Calculated properties

DFT-r2SCAN gives trigonal Ba₂LaS₃ (#164) a calculated band gap of 0.00 eV.